Calculated properties

1. SnSi₄Ge₃C₂ in Imm2: LDA (remark: doubtful: it includes the strain energy of another functional's geometry) alloy formation enthalpy from the Imm2 parent compounds SnSi₄Ge₅ and SnSi₄C₅ 258.1 meV/atom